compound; space group; case; functional; remark; substitution energy [eV]
Pd₁₃Te₃; Fd3̄m; Cl on the Te site (Cl_Te) (site 2 of 2), on 1 of 6 sublattice sites; BEEF-vdW; doubtful: it includes the strain energy of another functional's geometry; 1.63
CaGeSr; P31m; Na on the Sr site (Na_Sr), on 1 of 9 sublattice sites; BEEF-vdW; doubtful: it includes the strain energy of another functional's geometry; 0.95
HfSe₈SnZr₂; P3̄m1; Nb on the Hf site (Nb_Hf), on 1 of 4 sublattice sites; PET-OMat-S+D3(BJ) (machine-learned potential); -; 2.07
CdCl₆V₂; C2/m; Nb on the vanadium site (Nb_V), on 1 of 6 sublattice sites; DFT (PBEsol); "not the ground state; doubtful: it includes the strain energy of another functional's geometry"; 0.96
In2Ga5Sb7; I-4m2; Hg substituting for Ga (site 2 of 3), 1 in 10; r²SCAN+D3(BJ); doubtful: it includes the strain energy of another functional's geometry; 1.01
LaSc3Zn4; P4/mmm; Hf substituting for Sc (site 2 of 3), 1 in 12; r2SCAN meta-GGA; -; 0.85
AsSbTe₃; C2/m; S on the Sb site (S_Sb), on 1 of 6 sublattice sites; r²SCAN+rVV10; -; 1.44
Zr2BiAs; P63/mmc; Sb substituting for Bi, 1 in 8; SevenNet-l3i5 (machine-learned potential); -; -0.44
AuCIrSr₂; P4/mmm; B on the C site (B_C), on 1 of 6 sublattice sites; OFR2; doubtful: it includes the strain energy of another functional's geometry; 0.73
tetragonal HfO₃Sr; I4/mcm; Mo on the Sr site (Mo_Sr), on 1 of 8 sublattice sites; HSE06 hybrid DFT; doubtful: it includes the strain energy of another functional's geometry; 7.24
Ca₅Ir₃O₁₂; P6̄2m; Pb on the Ca site (Pb_Ca) (6-fold site), on 1 of 10 sublattice sites; r²SCAN+rVV10; doubtful: it includes the strain energy of another functional's geometry; 3.97
Ag₂BInSe₄; I4̄; Tl on the In site (Tl_In), on 1 of 4 sublattice sites; r2SCAN meta-GGA; -; 1.09
Ni₉Sc₂V; P4/mmm; W on the vanadium site (W_V), on 1 of 4 sublattice sites; HSE06 hybrid DFT; doubtful: it includes the strain energy of another functional's geometry; 0.54
ordered In₀.₆Al₀.₄P; C2/m; Cd on the Al site (Cd_Al), on 1 of 6 sublattice sites; PET-OMAD-S (machine-learned potential); -; 1.08
Mo₁₃Ta₃; Amm2; Hf on the Ta site (Hf_Ta) (site 1 of 2), on 1 of 6 sublattice sites; r²SCAN+SOC; doubtful: it includes the strain energy of another functional's geometry; 0.32
B2 AlPd; Pm3̄m; Pt on the Al site (Pt_Al), on 1 of 16 sublattice sites; TM; doubtful; 0.56
AgCa₂F₈La; I4/mmm; Sr on the Ca site (Sr_Ca), on 1 of 4 sublattice sites; AM05; doubtful: it includes the strain energy of another functional's geometry; 0.00
Ca₂Ge₄NiPt₃; C222; Pb on the Ge site (Pb_Ge) (site 2 of 3), on 1 of 12 sublattice sites; r2SCAN meta-GGA; -; 1.13
GaAl5P6; P31m; O substituting for P (site 2 of 3), 1 in 18; r²SCAN+D3(BJ)-ATM; -; -1.00
NiAs-type SeTi; -; Cd on the Ti site (Cd_Ti), on 1 of 18 sublattice sites; SOGGA11; -; 3.01
ferroelectric LiTaO3; R3c; Al substituting for Ta, 1 in 8; DFT (PBEsol); doubtful: two programs disagree under PBEsol; 5.45
Co₄InSe₈; F4̄3m; Sn on the In site (Sn_In), on 1 of 4 sublattice sites; r2SCAN meta-GGA; -; 0.35
CSi₁₁; P3m1; B on the C site (B_C), on 1 of 4 sublattice sites; HSE06 hybrid DFT; doubtful: it includes the strain energy of another functional's geometry; -0.98
ordered Hf₀.₅Ti₀.₅SiO₄; Pm; Zr on the Hf site (Zr_Hf), on 1 of 4 sublattice sites; SG4; doubtful: it includes the strain energy of another functional's geometry; 0.54
Sn3GeSi2; Cm; In substituting for Sn (site 2 of 6), 1 in 18; HSE06 hybrid DFT; doubtful; 0.54
CuRh₂Zr; P4/mmm; Zn on the Cu site (Zn_Cu), on 1 of 8 sublattice sites; r2SCAN meta-GGA; -; -0.89
ordered ZnSn₀.₅Si₀.₅N₂; Pmn2₁; Bi on the Si site (Bi_Si), on 1 of 4 sublattice sites; DFT (PBEsol); -; 6.45
Sr6TaO8; Fm-3m; Pb substituting for Sr, 1 in 12; PET-OMat-S (machine-learned potential); -; 2.49
L12 Pt₃V; -; W on the Pt site (W_Pt), on 1 of 24 sublattice sites; HSE06 hybrid DFT; doubtful: the cell isn't fully relaxed; 1.12
LaRh₉Sc₂; C2/m; Ni on the Rh site (Ni_Rh) (12-fold site), on 1 of 27 sublattice sites; N12; doubtful: it includes the strain energy of another functional's geometry; -0.11
AgPd₂Sn; P4/mmm; Au on the Pd site (Au_Pd), on 1 of 16 sublattice sites; DFT-LDA; doubtful: it includes the strain energy of another functional's geometry; 0.70
Cd₂S₅Se₂Zn₅; R3m; Cl on the S site (Cl_S) (site 4 of 5), on 1 of 15 sublattice sites; r2SCAN meta-GGA; -; 1.12